Task: estimate the r²SCAN+rVV10 result for a single molybdenum adatom on platinum (111) subjected to 1.5% in-plane biaxial compression (remark: the program warned about an electronic state).
Answer: minimum adatom–Pt distance at the TS of the lowest-barrier hop 2.40 Å, perpendicular height at the transition state for the most favourable hop, referenced to the clean surface's highest atom 1.80 Å, atoms-in-molecules (AIM) charge at the saddle point of the minimum-barrier hop 0.98 e and abs(μ_spin) on the adatom (Hirshfeld, easiest-hop saddle) 2.04 μ_B